{"compound": "Ge3C", "space_group": "#160", "system": "neutral C_Ge (next to 3 C), in the germanium-rich limit, using a cell of 28 atoms", "method": "LAK", "remark": "doubtful: it includes the strain energy of another functional's geometry", "ΔE_f [eV]": 2.37}
{"compound": "NiIrSi2", "space_group": "#25", "system": "(110)-oriented surface, film 6.7 angstroms in thickness", "method": "RPBE", "remark": "doubtful: it includes the strain energy of another functional's geometry", "E_surf [J/m²]": 1.06}